[r2SCAN+rVV10] tetragonal Cs3Mg2Br7 (space group I4/mmm, #139): average Bader volume of Cs = 37.7 Å³, average Bader volume of Mg = 6.0 Å³, average Bader volume of Br = 38.5 Å³
[r2SCAN meta-GGA] cubic bismuth zirconate (space group Fd-3m, #227): average Bader volume of Bi = 17.6 Å³, average Bader volume of Zr = 10.1 Å³, average Bader volume of O = 14.1 Å³